Calculated properties

ScMoN3 (scandium molybdenum nitride) [Ama2], +1.5% (100) biaxial strain
functional: DD-RSH-CAM
theoretical smallest valence-to-conduction band gap at the same k-point: 2.482 eV